Computed values

* AlGeLa [P6_3/mmc, hexagonal], point defect Hf_La (site 1 of 2), 1-in-12 replacement: vdW-DF3-opt2 energy of substitution 2.11 eV
* MoNb14Rh [P4/mmm, tetragonal], point defect Zr_Nb (site 1 of 5), 1-in-28 replacement: HSE06 hybrid DFT energy of substitution 0.57 eV
* Sc2SiTe [R-3m, rhombohedral], point defect P_Si, 1-in-7 replacement: PET-OMat-S (machine-learned potential) energy of substitution -1.99 eV
* BaFSe2Y [P4/mmm, tetragonal], point defect Sr_Y, 1-in-8 replacement: PET-OMAD-S (machine-learned potential) energy of substitution 1.46 eV